TASK gives an As dangling bond backed by one each of Al, Ga and In, with an O atom added, near the interface of Al2O3 on As-terminated In0.5Ga0.5As(001) (0.8 Å deep in In0.5Ga0.5As, measured from interface 2, its As-terminated (001) bottom face adjoining Al2O3) (remark: one site in one model; shallow levels aren't counted; a lower structure may be missing; the passivant also bonds to other atoms) a charge state with minimum formation energy at the In0.5Ga0.5As VBM of 1 e and a thermodynamically stable charge state at EF = E_CBM in In0.5Ga0.5As of -1 e.